Computed values

We ran HSE06 on the phosphorus-boron pair (PSi–BSi) in β-silicon nitride (charge +1, spin 1/2, about C1 symmetry, nucleus: N with 1 B at 1.71 Å and 2 Si at 1.82 Å, with the most spin) and found that its principal component of A(¹⁴N) with the smallest absolute value is -4.42 MHz, its intermediate-magnitude principal value of the ¹⁴N hyperfine tensor is -4.59 MHz, its largest-magnitude principal component of the nitrogen-14 hyperfine interaction is 104 MHz and its part of the ¹⁴N hyperfine constant a_iso due to core-electron spin polarization is -36.6 MHz.